{"formula": "tetragonal Ga₂AgRhLa", "sg": "P4/nmm", "xc": "PET-OMAD-S (machine-learned potential)", "bulk modulus [GPa]": 81}
{"formula": "rhombohedral PdPtLa₂", "sg": "R-3m", "case": "(11-20) slab, 8.4 Å film", "xc": "HISS", "remark": "doubtful: it includes the strain energy of another functional's geometry", "surface energy per unit area [J/m2]": 1.0}
{"formula": "HfZrS2Te2", "sg": "P2/m", "case": "sheet, 3 layers", "xc": "r²SCAN+rVV10", "mean nearest-neighbour distance [Å]": 2.653, "vertical distance between the top and bottom atoms [Å]": 16.81, "mean interlayer d-spacing [Å]": 6.523}
{"formula": "monoclinic In₅N₂As₃", "sg": "Cm", "case": "S atom occupying a N lattice site, 1 in 6", "xc": "r²SCAN", "a [Å]": 6.924, "unit cell dimension b [Å]": 20.50, "cell length c [Å]": 4.066, "doped-site bond distance d_avg, averaged over the 4 nearest neighbours [Å]": 2.659, "relative variation of the volume per atom [%]": 4.374}
{"formula": "BiSb3Te6", "sg": "Imm2", "xc": "r²SCAN+SOC", "D(E) averaged from about 0.2 eV below to about 0.2 eV above EF [states/eV per atom]": 0.598}
{"formula": "rhombohedral PbCdO₃", "sg": "R-3", "case": "(0001) slab, 10.0 Å film", "xc": "HSE", "surface energy per unit area [J/m2]": 0.6}
{"formula": "Hf2PSe2", "sg": "R-3m", "xc": "rVV10", "remark": "without LO-TO splitting", "maximum zone-center phonon frequency (no LO-TO splitting) [1/cm]": 354}
{"formula": "tetragonal Pt₂ZrSi₂", "sg": "P4/nmm", "case": "(100) slab, 7.8 Å film", "xc": "r²SCAN+SOC", "workfunction [eV]": 4.5}
{"formula": "cubic ZnAuYLa", "sg": "F-43m", "case": "neutral Au-on-Zn antisite defect, 32-atom cell, from the pure elements", "xc": "r²SCAN+SOC", "energy of formation [eV]": -1.2}
{"formula": "orthorhombic Ni₂ScGe₃", "sg": "Fmmm", "case": "Pt atom occupying a Ni lattice site (5-fold site), 1 in 8", "xc": "BEEF-vdW", "D(E) averaged from about 0.4 eV below to about 0.4 eV above EF [states/eV per atom]": 0.519}
{"formula": "orthorhombic In₃As₂Sb", "sg": "Cmc2₁", "case": "Pb atom occupying an In lattice site (site 3 of 3), 16.7% Pb", "xc": "r²SCAN+rVV10", "calculated energy gap between occupied and unoccupied states [eV]": 0.000}
{"formula": "La2IrGe3", "sg": "Fmmm", "case": "Pd substituting for Ir, 1 in 4", "xc": "SevenNet-0 (machine-learned potential)", "energy of substitution [eV]": -0.4}
{"formula": "trigonal Cd₂RuC₆N₆", "sg": "P-31m", "case": "As atom occupying a N lattice site, 1 in 18", "xc": "PET-OMat-S (machine-learned potential)", "energy of substitution [eV]": 3.3}
{"formula": "monoclinic LaKGeSe₄", "sg": "P2₁", "xc": "HSE", "calculated max. energy gap near EF [eV]": 2.651, "calculated energy gap between occupied and unoccupied states [eV]": 2.651}
{"formula": "tetragonal Pd₂Ca₄N", "sg": "I4/mmm", "case": "(100) slab, 11.7 Å film", "xc": "PET-OMat-S (machine-learned potential)", "surface energy per unit area [J/m2]": 0.5}
{"formula": "hexagonal CaSr₃Ba₃", "sg": "P6₃/m", "case": "(0001) slab, 13.7 Å film", "xc": "HISS", "D(E) averaged from about 0.2 eV below to about 0.2 eV above EF [states/eV per atom]": 1.263}
{"formula": "hexagonal Sn₃Ti₅", "sg": "P6₃/mcm", "xc": "HISS", "D(E) averaged from about 0.4 eV below to about 0.4 eV above EF [states/eV per atom]": 0.443}
{"formula": "Ag2SnSe3", "sg": "Fdd2", "xc": "r²SCAN", "remark": "doubtful: it includes the strain energy of another functional's geometry", "formation energy from the elements [eV atom⁻¹]": -0.3}
{"formula": "orthorhombic Pd₃B", "sg": "Pnma", "case": "Ag atom occupying a Pd lattice site (14-fold site), 8.33% Ag", "xc": "LAK", "D(E) averaged from about 0.4 eV below to about 0.4 eV above EF [states/eV per atom]": 0.357}
{"formula": "orthorhombic SnIn₂ZnN₄", "sg": "Pmm2", "xc": "GGA-PBEsol", "bulk modulus [GPa]": 136}
{"formula": "tetragonal Ga₄NPAs₂", "sg": "P-4m2", "case": "Si atom occupying an As lattice site, 1 in 8", "xc": "WC", "calculated energy gap between occupied and unoccupied states [eV]": 0.000}
{"formula": "rhombohedral Be₃Ba₃As₂PH₃", "sg": "R3", "xc": "GGA-PBEsol", "electron effective mass [m_0]": 1.41}
{"formula": "Heusler Co2MnGa", "sg": "Fm-3m", "case": "Bi substituting for Mn, 1 in 8", "xc": "GGA-PBEsol", "D(E) averaged from about 0.4 eV below to about 0.4 eV above EF [states/eV per atom]": 0.647, "degree of spin polarisation around EF [%]": 53.57, "total spin magnetic moment of the cell [μB]": 30.52, "maximum spin magnetic moment on a single atom [μB]": 2.794}
{"formula": "hexagonal Mo₃Mg₂O₈", "sg": "P6₃mc", "case": "Sn atom occupying a Mg lattice site (6-fold site), 1 in 4", "xc": "optB86b-vdW", "remark": "doubtful: it includes the strain energy of another functional's geometry", "energy of substitution [eV]": 3.8}